IrTeBr (F-43m) was studied in r²SCAN+D4, where its volumetric mass density equals 8.13 g/cm³ and its ΔE vs. competing phases equals 48 meV per atom.
NiSiTe (P2$_1$/c) was studied in r2SCAN, where its calculated E$_{gap}$ equals 0.00 eV.
Within HSE06, caesium selenide (Cs$_2$Se) (Pnma) is found to have a calculated smallest direct band-gap energy E$_g$,dir of 2.76 eV.
Within r2SCAN, ScPtGe (Pnma) is found to have a magnetic moment of 0.00 μB/atom.
LiCo2GeO5 (P-1) was studied in r²SCAN+U, where its volumetric mass density equals 5.31 g/cm³ and its ΔE vs. competing phases equals 75 meV per atom.
Within r2SCAN, SrCsTeCl (P4/nmm) is found to have an electronic dielectric constant of 3.70, a lowest zone-center optical phonon frequency of 25 cm⁻¹ and a maximum zone-center phonon frequency with LO-TO splitting of 165 cm⁻¹.
Mn$_2$SrCsSb$_4$ (P4mm) was studied in r2SCAN, where its E$_{form}$ equals -0.58 eV atom⁻¹.
Sn$_2$Mn$_5$Li (P4/mmm) was studied in r2SCAN, where its volume per atom equals 16.9 Å³/atom.
CrVO4-type vanadium(III) orthophosphate (Cmcm) was studied in r²SCAN+rVV10, where its volumetric mass density equals 3.83 g/cm³, its ΔE vs. competing phases equals -65 meV per atom and its cohesive energy equals 5.91 eV atom⁻¹.
Pd$_3$Li$_2$O$_7$ (C2/m) was studied in r2SCAN, where its E$_{form}$ equals -0.91 eV atom⁻¹.
Within optB86b-vdW, AgP$_3$Se$_6$ (R3) is found to have a volume per atom of 23.5 Å³/atom.
Within r²SCAN+U, WMnLaSrO$_6$ (I-4) is found to have an E$_{form}$ of -2.84 eV atom⁻¹.
BiPdEu (Pnma) was studied in r2SCAN, where its E$_{form}$ equals -0.87 eV atom⁻¹.
Be3(SO4)2Cl2 (C2221) was studied in HSE06, where its volume per atom equals 18.5 Å³/atom.
CaMn2P2 (P-3m1) was studied in r2SCAN, where its volumetric mass density equals 3.61 g/cm³ and its cohesive energy equals 4.05 eV atom⁻¹.
Within r2SCAN, InCo$_3$Y$_2$ (P6$_3$/mmc) is found to have a site magnetic moment (max.) of 1.81 μB, a saturation magnetisation μ_0M_s of 0.42 T, an absolute DOS spin polarization at E$_F$ of 53 % and an energy gain of the FM state over the most stable alternative spin configuration of 10 meV per magnetic atom.
Within r²SCAN+rVV10, KRh3Te3 (P31m) is found to have a magnetic moment of 0.00 μB/atom.
Within r²SCANh, CrAl$_3$O$_6$ (R3) is found to have a calculated E$_{gap}$ of 5.08 eV.
Within r2SCAN, LiNd2BiO6 (P21/c) (remark: 4f levels left out) is found to have a calculated smallest direct band-gap energy E$_g$,dir of 3.15 eV.
Within r2SCAN, ReCuBa$_2$O$_6$ (P6$_3$mc) (without spin polarization) is found to have an E$_{form}$ of -2.25 eV atom⁻¹.
In$_3$Tl$_5$Se$_8$ (P-42m) was studied in HSE06, where its calculated smallest direct band-gap energy E$_g$,dir equals 1.11 eV.
Within r2SCAN, Hg$_3$Ag$_2$S$_4$ (I222) is found to have a magnetic moment of 0.00 μB/atom.
Within r2SCAN, AgLiO (I4/mmm) is found to have a magnetic moment of 0.00 μB/atom.
Within HSEsol, MgCs$_2$Br$_2$Cl$_2$ (Pnma) is found to have a volume per atom of 36.5 Å³/atom.